First-principles data

Compound, Space group, Method, Result
(001)-oriented Rh2CuBi6 surface, No. 8, DFT (r2SCAN), specific surface energy 0.2 J m-2
Rh2GaAs, No. 4, r2SCAN+rVV10, magnetic moment 0.0 Bohr magnetons per atom
K4MgI6, No. 167, r2SCAN+rVV10, average volume per atom 40 Å3/atom
Sc3AlO6, No. 148, r2SCAN+rVV10, density 3.92 g/cm3; decomposition energy ΔEd (compound minus competing phases) -1 meV atom⁻¹; E_coh 7.13 eV atom⁻¹
CuBeGaSeS2, Cc, r2SCAN+rVV10, magnetic moment 0.0 Bohr magnetons per atom
NaBa6GdZr2Ti6O24, No. 8, hybrid DFT (HSE06), calculated band-gap energy 3.9 eV
Ti3Ta2Ir3O, No. 193, DFT-PBEsol, compression modulus 241 GPa
Sr2TiGeO6, No. 123, DFT (LDA), calculated minimum vertical gap between the valence and conduction bands 2.12 eV; calculated band-gap energy (incl. SOC) 1.65 eV